Computed values

[DFT-r2SCAN] Zr3TiC4 (C2/m): formation energy = -0.94 eV per atom
[DFT-r2SCAN] lanthanum hafnium nitride (LaHf₂N₄) (Pnma): formation energy = -1.59 eV per atom
[DFT-r2SCAN] Li4HgTeO6 (C2): formation energy = -1.59 eV per atom
[r²SCAN+rVV10] Mg₄In₄SiTe₁₂ (I4̄): formation energy = -0.59 eV per atom